Ca2PtO4 (space group Cmmm, No. 65) was studied in rMS-RPBEl, where its electron effective mass equals 1.62 m_0.